compound	case	functional	remark	equivalent sphere diameter below which it is more stable than the wurtzite (P63mc) phase (at that phase's density) [nm]
Wulff-shaped particle of zinc blende (F-43m) GaN	water chemical potential of -1.0 eV referenced to the isolated H2O molecule at 0 K, from bulk and surface energies alone	r2SCAN+rVV10	this method missed its lab check	4.6